First-principles data

clean ($\bar{1}$11) face of HfO$_2$ in the monoclinic phase, N atom (bonded to 2 C and Si, and to Hf of the surface) of intact adsorbed SiH3(NiPr2), coverage 0.76 per nm²; r2SCAN ΔSCF on r2SCAN+rVV10 geometries (remark: its lab check passed, but had no case like this; at best metastable, as a reacted form is lower); N 1s core ionization energy (relative to the vacuum level of the surface with no adsorbate, calibrated using one experimental peak) 403.29 eV